[GGA-PBEsol] Σ21 (111) twist grain boundary in diamond-cubic Si (remark: not checked against measurements; the cut leaves faces that lie above the crystal's plain ones): work of separation, W_sep = 2.62 J/m2
[r2SCAN+rVV10] W grown pseudomorphically on clean θ-TaN(0001) with Ta termination, θ = 2 ML (remark: the slab's magnetism may be an artefact): work function = 4.68 eV, shortest distance between the first layer and substrate Ta atoms = 2.75 angstrom, Bader charge per atom in the first layer = -0.15 e, abs(m_s) per atom in the topmost layer, Hirshfeld partitioning = 0.00 μ_B, top-layer d-band center, ε_d − E_F = 0.06 eV
[r2SCAN + Landauer transport] Al at the symmetric (11-21)[1-100] tilt GB in Ru (hcp), substitutional at Ru site, 4.77 solute atoms/nm² (remark: this method missed its lab check on pure metals' clean boundaries; the solute changed the boundary's structure; may not be converged): segregation-induced change in GB specific resistance = 0.262 fΩ m², specific resistance = 0.658 fΩ m², mean electron reflectance = 50.8 %, area-normalized Landauer conductance = 0.7726 ×10¹⁵ S/m²
[r2SCAN with HSE06 band edges] α-quartz GeO2 (space group P3121), Cl on O's site, in the growth that favours it most, with chemical potentials relative to the elements of -1.37 eV for Cl and -2.64 eV for O (remark: not converged with the cell's size; not checked against measurements): defect formation energy ΔH_D,q (q = +1, E_F = E_V) = -2.29 eV, defect formation energy ΔH_D,q (q = -1, E_F = E_V) = 6.88 eV
[r²SCAN] RhAl (space group Pm-3m), freestanding NW (wire axis ∥ [110], D = 0.8 nm), wire stoichiometry Al8Rh8, 16 atoms in the 1D unit cell: bond deficit of the ideal cut normalised to the bulk bond count (r_cut = 3.09 Å) = 34 %, fraction of undercoordinated atoms in the ideal bulk-cut structure = 88 %
[RPBE on rescaled rev-vdW-DF2 geometries] atomic carbon incorporated interstitially just below the (110)-oriented Rh surface, most stable subsurface site at depths of 2.15 to 4.3 Å, 1.6 C per nm² (remark: the same calculation in rev-vdW-DF2 missed its lab check on pure metals): energy change on absorbing C from CH4(g) and releasing 2 H2(g) (negative if energetically favourable) = 2.36 eV, energy difference ΔE with respect to C at the surface adsorption site = 0.90 eV
[DD-RSH-CAM] cubic SrTiO3, cobalt interstitial (remark: a lower state may be missing; this method missed its lab check on levels): no-phonon line energy for electron trapping by the defect in charge state +3 = 2.62 eV, reorganization energy for electron capture by the q = +3 defect = 1.60 eV, avg. phonon energy (e⁻ capture at q = +3) = 86 meV, lower bound on the electron–phonon coupling strength (Huang–Rhys S) for electron capture at defect charge +3 = 18.6, classical CC-diagram barrier to nonradiative electron trapping by a defect of charge +3 = 0.16 eV, emission peak energy for radiative electron capture in charge state +3 = 1.02 eV
[HSE06 ΔSCF on r2SCAN+rVV10 geometries] bare monoclinic HfO2(-111), surface O atom (bonded to 3 Hf, and to Mo of the adsorbate; 0.3 Å below the adsorbate-free surface's top heavy atom) beside intact adsorbed MoF6, coverage 0.76 per nm² (remark: its lab check passed, but had no case like this; at best metastable, as a reacted form is lower; less sure, as electrons probably drifted into a level that the hole pulls down): binding energy E_b of the oxygen 1s level with respect to the vacuum level of the surface without adsorbates (calibrated to one measured line) = 537.40 eV, O 1s BE shift from the substrate signal = 1.91 eV